Computed values

We ran r2SCAN on a Mo interstitial (Moᵢ) in TiSi₂ in Cmcm, orthorhombic (remark: not checked against measurements) and found that its dissolution energy of Mo, referenced to bulk Mo is 3.71 eV.